First-principles data

Crystal & Case & Theory & Remark & Reaction energy for hydroxylating the stoichiometric interface from O$_2$ and H$_2$ at 0 K, uncorrected [eV per OH added] \\
\hline
polar Pca2_1 HfO$_2$(111) slab between the (0001) faces of two ruthenium electrodes shorted together & 6 cation planes thick, hcp Ru strained to fit the film, abrupt single-domain model, polarization counted from cubic fluorite, with 1/2 O added and 1/2 H added for each outermost cation at its top interface, polarized away from the top interface & RPBE on r²SCAN+rVV10 geometries & not checked against measurements; includes any change in the interface's reconstruction & -2.14 \\